{"formula": "K3 Rh2", "sg": "P3, No. 143", "xc": "r²SCAN", "atomic volume [Å³ per atom]": 49.7}
{"formula": "Co1 Pd11 Ti4", "sg": "Amm2, No. 38", "case": "double counting: fixed, bands: pbesol, kelvin: 600", "xc": "PBEsol+DMFT at 600 K with a fixed double counting", "spectral weight on magnetic ions normalised to the total at the poorer edge of the DMFT energy gap, assigned 0 if there is no gap or a broad band sets it [%]": 0.00}
{"formula": "C1 W9", "sg": "C2/m, No. 12", "xc": "r²SCAN", "formation energy from the elements [eV atom⁻¹]": 0.03}
{"formula": "MgGeO2(OH)2", "sg": "Cm", "xc": "HSE06+D3", "energy relative to the most stable decomposition products [meV atom⁻¹]": 38}
{"formula": "MnCo3", "sg": "Fm-3m", "xc": "r²SCAN", "calculated electronic band gap [eV]": 0.00}
{"formula": "Cu4 Fe3 Mn1 O20 Y8", "sg": "Pm, No. 6", "xc": "r²SCAN+U", "maximum local moment m_max [μ_B]": 3.87, "magnetic polarization J [T]": 0.00, "FM stabilisation energy against the most favourable competing order [meV per magnetic atom]": -123}
{"formula": "Al8 Fe4 Sc1", "sg": "I4/mmm, No. 139", "xc": "r²SCAN", "remark": "not an altermagnet", "maximum spin polarization of the current over all directions [%]": 0.00, "maximum altermagnetic splitting ΔE_max [eV]": 0.00, "average AM spin splitting [eV]": 0.000}
{"formula": "As1 S5 Y1 Zr1", "sg": "P2_1/c, No. 14", "xc": "r²SCAN+rVV10", "formation energy from the elements [eV atom⁻¹]": -1.48}
{"formula": "Cl1 Cu1 Te2", "sg": "P2_1/c, No. 14", "xc": "optB86b-vdW", "density [g/cm^3]": 5.43, "energy relative to the most stable decomposition products [meV atom⁻¹]": -25}
{"formula": "Mg5 Nb3 O12(01-12) surface", "sg": "R3c, No. 161", "xc": "GGA-PBEsol", "surface energy γ [J m-2]": 1.15}
{"formula": "Ge3 W4", "sg": "P4/nmm, No. 129", "xc": "r²SCAN", "magnetic moment [μB per atom]": 0.00}
{"formula": "ZrNbFe2Co2Ga2", "sg": "P-4m2", "case": "double counting: fixed, bands: r2scan, kelvin: 600", "xc": "r²SCAN+DMFT at 600 K with a fixed double counting, paramagnetic", "calculated paramagnetic-phase band gap from dynamical mean-field theory [eV]": 0.0, "maximum persistent local magnetic moment along one axis in the paramagnetic state (DMFT) [μ_B]": 0.44, "maximum root-mean-square z component of the instantaneous local moment in DMFT [μ_B]": 1.71}
{"formula": "Cu2 O5 Se1", "sg": "Fddd, No. 70", "xc": "r²SCAN", "formation energy from the elements [eV atom⁻¹]": -0.64}
{"formula": "Fe4 Si3 Ti1(112) surface", "sg": "P4/mmm, No. 123", "case": "without spin polarization", "xc": "r²SCAN", "work function [eV]": 4.73}
{"formula": "Ga2 Ni1 Sb3", "sg": "R3m, No. 160", "xc": "r²SCAN+rVV10", "magnetic moment [μB per atom]": 0.00}
{"formula": "CdIn2GeAs4", "sg": "I-42m", "case": "(103) surface", "xc": "r²SCAN+rVV10", "surface energy γ [J m-2]": 0.76}
{"formula": "Y2MnBBi", "sg": "C2/m", "xc": "r²SCAN+rVV10", "density [g/cm^3]": 7.12, "energy relative to the most stable decomposition products [meV atom⁻¹]": 116, "cohesive energy E_c [eV atom⁻¹]": 4.78, "density of states at the Fermi energy [per eV per atom]": 0.46}
{"formula": "Ga1 In1 Mg1 Se4", "sg": "I-4, No. 82", "xc": "G0W0 with the Wannier-Mott model (from r²SCAN)", "remark": "with the binding by the Wannier-Mott model", "calculated optical bandgap at the G0W0/BSE level [eV]": 2.93, "energy of the lowest-lying direct excitonic state at the G₀W₀+BSE level [eV]": 2.93}
{"formula": "Co1 Ir2 Mn1", "sg": "I4/mmm, No. 139", "xc": "r²SCAN", "density [g/cm^3]": 15.60, "energy relative to the most stable decomposition products [meV atom⁻¹]": 73, "cohesive energy E_c [eV atom⁻¹]": 5.72, "density of states at the Fermi energy [per eV per atom]": 0.62}
{"formula": "Mn1 O5 Sr2 Y1", "sg": "P-42_1m, No. 113", "xc": "r²SCAN+U", "calculated electronic band gap [eV]": 0.00}
{"formula": "Na1 S6 V3", "sg": "P-1, No. 2", "xc": "r²SCAN", "G-modulus [GPa]": 20, "Young's modulus of elasticity [GPa]": 48}
{"formula": "Mn1 Ru3", "sg": "Pm-3m, No. 221", "case": "double counting: fixed, bands: pbesol, kelvin: 600", "xc": "PBEsol+DMFT at 600 K with a fixed double counting, paramagnetic", "calculated paramagnetic-phase band gap from dynamical mean-field theory [eV]": 0.0, "DMFT mass enhancement": 2.73, "DMFT electronic specific heat coefficient per formula unit [mJ/(mol K²)]": 38.4, "maximum persistent local magnetic moment along one axis in the paramagnetic state (DMFT) [μ_B]": 1.85, "maximum root-mean-square z component of the instantaneous local moment in DMFT [μ_B]": 2.72}
{"formula": "SrRh2Se4", "sg": "Pmmn", "xc": "r²SCAN", "atomic volume [Å³ per atom]": 24.2}
{"formula": "As1 Cu1 In1 O5", "sg": "P-1, No. 2", "xc": "r²SCAN+rVV10", "formation energy from the elements [eV atom⁻¹]": -1.42}